DFT (PBEsol) run on Hf4Pt3Ag intermetallic [Pm, no. 6] finished: theoretical Eg = 0.00 eV
DFT (LDA) run on HgAsP [C2, no. 5], uniaxial strain ε = -3.6% along [010] finished: theoretical Eg = 0.00 eV
hybrid DFT (HSE06) run on Si7C5Ge2 [R3m, no. 160], under 2 GPa pressure finished: theoretical Eg = 0.00 eV
hybrid DFT (HSE06) run on zirconium nitride (ZrN) [P-62m, no. 189], same cell size and shape as ZrO finished: theoretical Eg = 0.00 eV; vs lab value: unstrained ZrN (NaCl type, Fm-3m): band gap 0 eV (a metal, no gap)
hybrid DFT (HSE06) run on Zr2N2Te [Immm, no. 71] finished: theoretical Eg = 1.07 eV
WC run on RuNi3 intermetallic [Pm-3m, no. 221], same cell size and shape as RuPd3 finished: theoretical Eg = 0.00 eV
DFT (r2SCAN) run on Al3BAs3Sb [Amm2, no. 38], same cell size and shape as Al3BP3Sb finished: theoretical Eg = 0.95 eV
hybrid DFT (HSE06) run on NaLuAg2Cl6 [R3], at 6 GPa finished: theoretical Eg = 4.66 eV
hybrid DFT (HSE06) run on NbO [Pm-3m] finished: theoretical Eg = 0.00 eV; vs lab value: band gap 0 eV (NaCl type, a metal, no gap)
rev-vdW-DF2 run on HfNbPtS6 [P3m1], -1% uniaxial strain along [11-20] finished: theoretical Eg = 0.00 eV
hybrid DFT (HSE06) run on Ge6S5 [C2/m, no. 12] finished: theoretical Eg = 0.00 eV
hybrid DFT (HSE06) run on SrAg4Zn intermetallic [P-6m2, no. 187], (0001) in-plane biaxial strain of +3% finished: theoretical Eg = 0.00 eV
DFT (PBEsol) run on Pb2CdSn2S5 (lead cadmium tin sulfide) [R-3m, no. 166], (0001) in-plane biaxial strain of -0.5% (remark: doubtful: the gap is so narrow that the bands may be crossed or inverted) finished: theoretical Eg = 0.03 eV
WC run on Cr4InTe8 (chromium indium telluride) [F-43m, no. 216], moments aligned in the same direction finished: theoretical Eg = 0.00 eV
hybrid DFT (HSE06) run on Sr2LaTaO6 [R-3] finished: theoretical Eg = 5.19 eV
DFT (PBEsol) run on hexagonal diplatinum silicide, +1.5% shear deformation between [1-100] and [11-20] finished: theoretical Eg = 0.00 eV
LAK run on BiSbP2Te6 [Cm, no. 8] finished: theoretical Eg = 0.20 eV
rMS-RPBEl run on Tl4RuO4 (thallium ruthenium oxide) [C2/m, no. 12] finished: theoretical Eg = 0.00 eV
HISS run on RuAg7 intermetallic [I4/mmm, no. 139] finished: theoretical Eg = 0.00 eV
hybrid DFT (HSE06) run on chalcopyrite CuAlS2 [I-42d], +1% biaxial strain in the (110) plane finished: theoretical Eg = 3.13 eV; vs lab value: unstrained CuAlS2 (chalcopyrite, I-42d): band gap 3.5 eV
DFT (r2SCAN) run on In3NP2 [P3m1, no. 156], (0001) in-plane biaxial strain of -1.6% finished: theoretical Eg = 0.00 eV
PBEsol+D3(BJ) run on C2H8ClNOGe [P-1], on the lattice of C2H8ClNOSi finished: theoretical Eg = 3.95 eV
evGW@r²SCAN run on CsAgO2 (cesium silver oxide) [Pmmm, no. 47] finished: theoretical Eg = 3.09 eV
PBEsol+DMFT run on AuVS2 (gold vanadium sulfide) [R-3m, no. 166], under 15 GPa pressure finished: theoretical Eg = 0.00 eV